Simulation summary

r2SCAN run on amorphous In-Ga-Zn-O (In:Ga:Zn = 3:1:2), In atom (with a share of the trapped electrons; neighbours O at 2.18, 2.18, 2.25, 2.38 and 2.52 Å; nearest metal Zn at 3.23 Å; 5.09 Å from the defect) at interstitial H (charge -1; as a hydroxyl; nearest metals Ga at 2.5 Å, In at 2.8 Å, Zn at 2.8 Å, Zn at 3.2 Å and Ga at 3.3 Å) (remark: not checked against measurements; a learned potential made the glass; it may ionize in a larger cell; metals trap two of the electrons, and in HSE06 such forms are almost never as stable as charge +1; without the cell's charged background, about 0.2 eV higher per unit of positive charge; with the core hole its sign may differ) finished: initial-state contribution to the In 1s binding energy shift from the average over In atoms in the defect-free film = 0.34 eV, initial-state In 1s core-level binding energy shift relative to the same atom in the defect-free structure = -0.09 eV
HSE06 run on 4H-carborundum, W_Si, 4H polytype, charge +1, spin 1/2, on the quasi-cubic site of Si, about Cs symmetry, nucleus: Si with 4 C at 1.87 to 1.88 Å, 3.14 Å from the atom with the most spin, mean of 2 alike finished: net unpaired spin inside the atomic Voronoi polyhedron = 0.021 electrons, PAW-sphere s spin population of the atom = 0.006 electrons, net p-electron spin within the atom's projector augmented-wave sphere = 0.011 electrons